Simulation summary

At the r2SCAN level, KPtZn [P4/nmm] shows a magnetic moment of 0.0 μB per atom.

According to r2SCAN, Ti₆RuAs [Pm-3] (remark: the magnetic order is undecided) has a magnetic moment of 0.1 μB per atom.

According to HSE06, RbInP2S6 [P312] has a magnetic moment of 0.0 μB per atom.

At the PBE level, La₂RuGe [Amm2] shows a magnetic moment of 0.0 μB per atom.